Calculated properties

We ran r2SCAN on aluminum (#194) and found that its shear elastic modulus is 41 GPa and its Young's modulus E is 108 GPa. Measurements on Al (Fm-3m) find a shear modulus of 25 GPa (approximate) and a Young's modulus of 69 GPa (bulk). When karelianite (vanadium sesquioxide) is calculated with r2SCANh (remark: the magnetic order is undecided), the magnetic moment is 0.00 Bohr magnetons per atom. We ran r2SCAN on a (001)-oriented Ga2GeO5 surface (#15) and found that its surface formation energy is 1.25 J m-2. When Ca2Be(SeO4)F4 (I-4m2) is calculated with r2SCAN, the mass per unit volume is 3.30 g/cm3, the energy above the convex hull of competing phases is 8 meV per atom and the cohesive energy per atom is 4.97 eV/atom. When Li2Mg6NiCu6Sn7 (#146) is calculated with r2SCAN, the E_form is -0.22 eV/atom. When AlV2O4 (Pmma) is calculated with r2SCAN+U, the calculated energy gap is 0.00 eV. We ran r2SCAN+rVV10 on BaSrS2 (#166) and found that its magnetic moment is 0.00 Bohr magnetons per atom. We ran HSE06 on Sr11P6O2 (C2) and found that its calculated energy gap is 1.75 eV. We ran r2SCAN on Sr2Ag2O5 (#84) and found that its shear elastic modulus is 34 GPa and its Young's modulus E is 90 GPa. We ran band alignment in G0W0 (on r2SCAN's bands) on a (100)-oriented PZT 75/25 surface (#107) and found that its G₀W₀ ionisation potential (IP) is 6.30 eV and its G0W0 electron affinity of the most stable surface is 2.51 eV. When KVTeO5 (P21/c) is calculated with r2SCAN+rVV10, the shear elastic modulus is 25 GPa and the Young's modulus E is 63 GPa. When TaFeAl (#63) is calculated with r2SCAN, from the Fermi surface, the ⟨ω_p⟩ is 1.64 eV. We ran r2SCAN+rVV10 on Zr2CI2 (P-3m1) and found that its magnetic moment is 0.00 Bohr magnetons per atom. We ran r2SCANh on W24N47Cl (#1) and found that its magnetic moment is 0.00 Bohr magnetons per atom. When Y3Pd5 (#63) is calculated with r2SCAN, the E_form is -0.93 eV/atom. When a (110)-oriented Mn3Pt7Au2 surface (#20) is calculated with r2SCAN, the surface formation energy is 1.60 J m-2. We ran r2SCAN on Cs4Ge4Ta2O15 (#166) and found that its bulk modulus B is 70 GPa. We ran r2SCAN on Li2Hf3N4 (#166) (substrate: GaN(0001)) and found that its misfit strain for the best simple lattice match to GaN(0001) is 1.1 %, its lattice mismatch strain on GaN(0001) (best symmetry-preserving match) is 1.1 %, its epitaxial strain on GaN(0001) (best simple symmetry-preserving lattice match) is 1.1 % and its minimum coincidence cell area A_min on GaN(0001) for misfit up to 2% is 9 Å². We ran r2SCAN on CsLu3Zr2N6 (#164) and found that its bulk modulus B is 153 GPa. We ran r2SCAN on SnSi2P3 (#83) and found that its calculated energy gap is 1.27 eV. When Hf3Sn2O8 (P21/c) is calculated with r2SCAN, the V/N is 13.5 Å³/atom. When KNaNi2Rh2AlSi3 (#99) is calculated with r2SCAN+rVV10, the bulk modulus B is 52 GPa. When Fe5B2As (#140) is calculated with r2SCAN, the shear elastic modulus is 110 GPa and the Young's modulus E is 273 GPa. We ran r2SCAN+rVV10 on the (11-1) surface of Sr2CdS3 (P2/m) and found that its surface formation energy is 0.63 J m-2.